{"compound": "high-temperature tetragonal niobium oxyphosphate", "system": "neutral oxygen vacancy defect (next to 1 P), 28-atom host supercell", "method": "GGA-PBE", "maximum host-atom displacement Δr_max [Å]": 0.263}
{"compound": "cubic SrSnO3", "space_group": "Pm-3m", "system": "neutral Li interstitial, 40-atom cell", "method": "GGA-PBE", "maximum host-atom displacement Δr_max [Å]": 0.381}
{"compound": "Sb4SeTe5", "space_group": "C2/m", "system": "neutral Sb interstitial, 30-atom cell", "method": "PBE+D3(BJ)", "maximum host-atom displacement Δr_max [Å]": 0.375}
{"compound": "Ca2Mg4AsN3", "space_group": "Cm", "system": "neutral Ca interstitial, 50-atom cell", "method": "GGA-PBE", "maximum host-atom displacement Δr_max [Å]": 1.818}
{"compound": "rutile magnesium fluoride", "system": "neutral fluorine interstitial, 24-atom supercell at -2.4% (001) epitaxial strain", "method": "GGA-PBEsol", "maximum host-atom displacement Δr_max [Å]": 0.908}
{"compound": "LiI", "space_group": "P63mc", "system": "neutral Li interstitial, under -1.2% of biaxial strain in the (0001) plane, 36-atom cell", "method": "GGA-PBE", "maximum host-atom displacement Δr_max [Å]": 0.474}
{"compound": "beta-mercury sulfide", "system": "neutral sulfur interstitial, 32-atom host supercell", "method": "GGA-PBEsol", "maximum host-atom displacement Δr_max [Å]": 1.113}
{"compound": "ordered In0.5Ga0.5N", "space_group": "P3m1, trigonal", "system": "neutral hydrogen interstitial, -1% biaxial epitaxial strain on (0001) (ordered-phase indexing), 36-atom simulation cell", "method": "GGA-PBE", "maximum host-atom displacement Δr_max [Å]": 0.597}